{"compound": "an adlayer of CO on Al/Ru-terminated RuAl(110)", "system": "1.01 nm² cell", "method": "rev-vdW-DF2", "Φ(θ = 7.9 nm⁻²) [eV]": 6.47, "Δq_Bader per adsorbate (mean, negative for electron gain) at 7.9 nm⁻² [e]": -0.24, "Φ(θ = 8.9 nm⁻²) [eV]": 6.46, "Δq_Bader per adsorbate (mean, negative for electron gain) at 8.9 nm⁻² [e]": -0.26, "Φ(θ = 9.9 nm⁻²) [eV]": 6.41, "Δq_Bader per adsorbate (mean, negative for electron gain) at 9.9 nm⁻² [e]": -0.27}
{"compound": "bare Au(100) following fluorine adsorption, 3.0 × 10¹⁴ cm⁻² F added", "system": "1.34 nm² cell", "method": "rev-vdW-DF2//r2SCAN+rVV10", "remark": "r2SCAN+rVV10 missed its lab check on level shifts", "electron work function [eV]": 6.27, "work function change relative to the unmodified surface [eV]": 0.97}